Calculated properties

Within rev-vdW-DF2, an ordered monolayer of the carboxylic acid C7H6O2 (R-COOH → RCOO* + ½ H2, R = phenyl) on bare Cu(100) substrate (remark: this kind of calculation missed its lab check) is found to have a coverage Γ of lowest E per molecule (tested at 3.94, 4.51 and 5.26) of 4.51 molecules/nm².

Within BEEF-vdW on rev-vdW-DF2 geometries, an ordered monolayer of the phosphonic acid C2H7O3P (R-PO(OH)2 → RPO3H* + ½ H2, R = ethyl) on bare Ru(0001) substrate (remark: this kind of calculation missed its lab check) is found to have a coverage Γ of lowest E per molecule (tested at 3.17, 3.97 and 4.54) of 3.97 molecules/nm².

An ordered monolayer of the amine C6H7N (R-NH2 → RNH2*, R = phenyl) on bare monoclinic HfO2(-111) was studied in rev-vdW-DF2 (remark: this kind of calculation missed its lab check; at one density or more, protons moved, so the layer isn't quite the equation's product), where its surface coverage giving the lowest energy per molecule, out of 2.29 and 4.58 equals 2.29 molecules/nm².

An ordered monolayer of the phosphonic acid C12H27O3P (R-PO(OH)2 → RPO3H* + H*, R = dodecyl, H* on a surface anion) on bare monoclinic WO$_3$(001) substrate was studied in optB88-vdW on rev-vdW-DF2 geometries (remark: this kind of calculation missed its lab check; at one density or more, protons moved, so the layer isn't quite the equation's product), where its surface coverage giving the lowest energy per molecule, out of 1.84 and 3.69 equals 3.69 molecules/nm².

Within BEEF-vdW on rev-vdW-DF2 geometries, an ordered monolayer of the phosphonic acid C2H7O3P (R-PO(OH)2 → RPO3H* + H*, R = ethyl, H* on a surface anion) on pristine α-Al$_2$O$_3$(0001) (remark: this kind of calculation missed its lab check; at one density or more, protons moved, so the layer isn't quite the equation's product; at one density or more, includes a rearrangement of the surface) is found to have a coverage Γ of lowest E per molecule (tested at 2.56, 3.41 and 5.11) of 2.56 molecules/nm².

Within rev-vdW-DF2, an ordered monolayer of the sulfonic acid C10H5F17O3S (R-SO3H → RSO3* + ½ H2, R = 1H,1H,2H,2H-perfluorodecyl) on bare W(110) substrate (remark: this kind of calculation missed its lab check) is found to have a coverage Γ of lowest E per molecule (tested at 2.36, 2.83 and 3.54) of 3.54 molecules/nm².

An ordered monolayer of the phosphonic acid C6H7O3P (R-PO(OH)2 → RPO3H* + H*, R = phenyl, H* on a surface anion) on bare Cu2O(111) was studied in rev-vdW-DF2 (remark: this kind of calculation missed its lab check; a non-stoichiometric surface may be more stable; at one density or more, not every molecule is bonded to the surface; at one density or more, protons moved, so the layer isn't quite the equation's product; at one density or more, includes a rearrangement of the surface), where its surface coverage giving the lowest energy per molecule, out of 3.23 and 4.84 equals 3.23 molecules/nm².

Within r2SCAN+rVV10 on rev-vdW-DF2 geometries, an ordered monolayer of the carboxylic acid C5H10O2 (R-COOH → RCOO* + ½ H2, R = butyl) on clean (100) facet of TiN (remark: this kind of calculation missed its lab check) is found to have a coverage Γ of lowest E per molecule (tested at 3.2, 3.74 and 4.48) of 3.20 molecules/nm².